| Crystal | Symmetry | Case | Theory | Remark | Result |
|---|---|---|---|---|---|
| SiBr2(OH)2 + H2O → SiBr(OH)3 + HBr TS (protolysis, gas phase) | - | singlet PES | ωB97X-D3(BJ) | - | magnitude of ν_imag 170 cm⁻¹; Hirshfeld partial charge summed over the first reactant's atoms -0.25 e |
| wurtzite AlN with 25% Be and 25% Ti on the cation sublattice | - | fully relaxed, one Al24Be12Ti12N48 SQS, uniform switching through the layered hexagonal (P6_3/mmc) structure | DFT-r2SCAN | not checked against measurements | ferroelectric switching energy barrier 114.6 meV per formula unit; energy offset of the reversed-polarization state from the starting state, without dopant migration 7.4 meV per formula unit; ½ΔP on switching, c-axis component 121.4 μC/cm2 |
| OH-terminated anatase TiO2(001) (4.7 terminal OH nm⁻²) | - | Br atom (in Br2Ti; bonded to Ti; accepting an H bond from O; one of 2 alike) of the adsorbed product of the step O-H* + O-TiBr3* → (O)2TiBr2* + HBr (earlier: TiBr4 binds at O-H and loses Br as HBr), adsorption density 0.78 nm⁻² | HSE06 ΔSCF on r2SCAN+rVV10 geometries | its lab check passed, but had no case like this; the real surface's full reconstruction is left out; the product may have lower forms | Br 3d5/2 binding energy (referenced to the vacuum level of the adsorbate-free surface, calibrated to one measured line) 74.76 eV |
| gas-phase abstraction pathway from ZrCl4 + GeH3 to ZrCl3 + GeH3Cl | - | - | ωB97M-V//ωB97X-D3(BJ) | - | κ_Eck at 100 °C for the highest-lying TS 1; κ_Eck at 200 °C for the highest-lying TS 1; κ_Eck at 300 °C for the highest-lying TS 1; κ_Eck at 400 °C for the highest-lying TS 1 |
| hydroxylated (101) face of α-cristobalite SiO2 with 4.9 OH nm⁻² present as single silanols | - | band of the bend of OH bonded to Si (mixed with the Si-O stretch of OH bonded to Si; motion of the slab's own bonds; 3 modes per cell) at the reacting site after the step O-SiMe3* + HfCl4 → O-HfCl3* + SiMe3Cl (earlier: SiMe3(NMe2) binds at O-H and loses NMe2 as HNMe2), 1.6 nm² surface cell | r2SCAN+rVV10 | such values missed their lab check in r2SCAN+rVV10; the product may have lower forms; less sure, as it couples to atoms that were held | lower end of the band's harmonic frequency range 859 cm⁻¹; harmonic vibrational frequency of the band's highest mode 909 cm⁻¹; harmonic vibrational frequency for an electric field normal to the surface 889 cm⁻¹; harmonic frequency for in-plane polarization 875 cm⁻¹ |
| the aqueous cleavage of the Si-H bond of SiH(GeH3)2-H (a cluster model of SiGe) by OH⁻ with N(CH3)4⁺ | - | 3 further explicit waters, etchant at 1 mol/L, its parts already together, associative path | ωB97M-V/SMD//B3LYP-D4 | this method missed its lab check; rough, as its top isn't a saddle | gas-phase electronic contribution to ΔG‡ at 25 °C -33.5 kJ mol⁻¹; continuum solvation component of the Gibbs free energy barrier at 25 °C 46.1 kJ mol⁻¹; zero-point correction to the Gibbs free energy barrier at 25 °C -2.9 kJ mol⁻¹; thermal enthalpy component of the free energy barrier at 25 °C 1.7 kJ mol⁻¹; activation entropy term −TΔS‡ at 25 °C 50.0 kJ mol⁻¹ |
| rhombohedral lanthanum aluminate | R-3c | hafnium-on-aluminum substitution complexed with a nitrogen-on-oxygen substitution, lowest-energy configuration for each charge state | DFT-r2SCAN | rough, as the host's stress is far from linear; not checked against measurements | relaxation volume of the defect with charge 0 17.9 Å3; slope of the defect formation energy versus biaxial strain in the (001) plane (tensile positive) for charge state 0 -362 meV/%; dE_f/dε for uniaxial stress ∥ [100] (ε > 0 in tension, q = 0, min. over orientations) -116 meV/%; dE_f/dε for uniaxial stress ∥ [100] (ε > 0 in tension, q = 0, max. over orientations) -15 meV/% |
| clean m-ZrO2(-111) | - | surface Zr atom (bonded to 5 O, and to O of the adsorbate; 1.1 Å below the adsorbate-free surface's top heavy atom) beside intact adsorbed EtCOOH, adsorption density 0.75 nm⁻² | PBEsol ΔSCF on r2SCAN+rVV10 geometries | its lab check passed, but had no case like this; at best metastable, as a reacted form is lower; a bond of the surface opens; less sure for a transition metal in a compound | Zr 3d5/2 BE shift from the substrate signal -0.11 eV |
| Si2CN4 (silicon carbodiimide nitride) | Aea2 | strontium-on-silicon substitution | DFT-HSE06 | - | 0–0 transition energy for electron capture starting from charge state -1 3.89 eV; Franck–Condon relaxation energy on electron trapping by the -1 charge state 1.07 eV; average vibrational quantum for electron capture by a centre of charge -1 96 meV; configuration-coordinate crossing-point barrier for electron capture by the -1 charge state 1.86 eV; emission peak energy for radiative electron capture in charge state -1 2.82 eV; emission FWHM at 300 K for electron capture in charge state -1 0.78 eV |
| β-Si3N4(0001) with 6.0 NH2 and 6.0 NH per nm² | - | band of the symmetric N-H stretch of weakly hydrogen-bonded NH2 bonded to Si (4 modes per cell) at the reacting site before the step N-H* + HfCl4 → N-HfCl3* + HCl, 1.5 nm² cell | rev-vdW-DF2 | not checked against measurements | out-of-plane IR intensity per cell 0.2 km/mol |
| adsorbed CHNH2 → adsorbed CNH2 + adsorbed H on η2-CuAl(001) with Al/Cu termination, lattice axes labelled so that b < c < a | - | - | rev-vdW-DF2 | not checked against measurements | ΔrE for separately adsorbed species 0.95 eV |
| Al(CH3)3 on O/Mo(110) at an O precoverage of 10.7 atoms/nm² | - | supercell area of 1.12 nm² | rev-vdW-DF2 | this method missed its lab check on clean surfaces; an adsorbed state may be short-lived; it may split as it lands; the layer has a lower arrangement that the search missed | E_ads (negative if bound) -1.64 eV |
| aqueous reaction SiF3-NHSiH3 + OH⁻ (Si–N scission, SiN_x cluster model) | - | microsolvated by 4 extra waters, 1 mol/L etchant, associative route | ωB97M-V/SMD//B3LYP-D4 | this method missed its lab check; the vibrations don't confirm a saddle | G_rel of the Si–O bond-forming, H-transfer transition state TS1 (25 °C, zero at separated reactants) 24.6 kJ mol⁻¹ |
| pristine Cu(100) | - | ordered monolayer of the carboxylic acid C12H25NO2 (R-COOH → RCOO* + ½ H2, R = 11-aminoundecyl) | r2SCAN+rVV10 on rev-vdW-DF2 geometries | this kind of calculation missed its lab check | most favourable monolayer density in terms of energy per molecule (of 3.94, 4.51 and 5.26) 5.26 molecules/nm² |
| the reaction Cu(Me-amd)* → Cu(CH3NC(CH3)NCH2)* + H* on Al-terminated θ-CuAl2(001) precovered with 16.4 H per nm² | - | 1.46 nm² cell, Me-amd: N,N'-dimethylacetamidinate | rev-vdW-DF2 | this method missed its lab check on clean surfaces' barriers; the barrier may be too high, as the path starts above the reactants' lowest state; the surface itself rearranges; the layer rearranges into a higher form than its reference, and a lower one may exist; the search may have missed a lower arrangement of the layer; may include a further rebuilding of the surface | ETS relative to the gas-phase reactant -3.05 eV; ΔETS relative to the clean surface (gas-phase reference for both) 0.69 eV |
| β-Ga2O3 | C2/m | Sr on Ga's site, on the Ga site with 6 O neighbours at a mean 2.00 Å, net spin 1 μB at charge +2 and 2 μB at charge +1 | DD-r2SCAN | the same atoms are lower as another defect; the spin is unsure; may be a broken-symmetry spin state; such values missed their lab check | emission FWHM at 0 K for electron capture in charge state +2 0.60 eV |